Calculated properties

compound  space group  functional  result  measured
CS2  Cmce  r2SCAN+D4  D_calc 1.62 g/cm3; energy relative to the most stable decomposition products 305 meV per atom  density 1.554 g/cm³
BeK4P2  R-3m  LAK  D_calc 1.70 g/cm3; energy relative to the most stable decomposition products -76 meV per atom  -
Na5VO8S  P21  DFT (r2SCAN)  D_calc 2.44 g/cm3; cohesive energy (E_coh) 4.52 eV/atom  -
BiPtLi3  R3m  DFT (r2SCAN)  D_calc 8.22 g/cm3; energy relative to the most stable decomposition products 82 meV per atom; cohesive energy (E_coh) 3.06 eV/atom; density of states at the Fermi level 0.25 per eV per atom  -
TcNaCs2Br6  Fm-3m  r2SCAN+rVV10  D_calc 4.54 g/cm3; energy relative to the most stable decomposition products 74 meV per atom; cohesive energy (E_coh) 3.24 eV/atom  -
V2O5H2  C2/m  r2SCAN+U+rVV10  D_calc 3.58 g/cm3; energy relative to the most stable decomposition products 43 meV per atom  -
BiMnO3  Pnma  DFT (r2SCAN)  D_calc 8.58 g/cm3; energy relative to the most stable decomposition products 46 meV per atom; cohesive energy (E_coh) 4.47 eV/atom  BiMnO3 (perovskite): density 8.43 g/cm³ (from unit-cell volume)
Rh3Os2Y2B4  Fmmm  DFT (r2SCAN)  D_calc 10.03 g/cm3; energy relative to the most stable decomposition products -17 meV per atom; cohesive energy (E_coh) 6.65 eV/atom; density of states at the Fermi level 0.41 per eV per atom  -